Simulation summary

Crystal  System  Functional  Remark  Mean length of the bonds involved in the stretch [Å]
OH-terminated α-cristobalite SiO₂(101) with 4.9 single Si-OH groups per nm²  band of the Hf-O stretch of OH bonded to Hf (the highest in wavenumber of 3 such; one mode per cell) at the reacting site after the step O-HfCl(OH)2* + H2O → O-Hf(OH)3* + HCl (earlier: HfCl4 binds at O-H and loses Cl as HCl, then H2O replaces the grafted group's Cl with OH, releasing HCl (twice)), cell area 1.6 nm²  rev-vdW-DF2  the product may have lower forms  1.928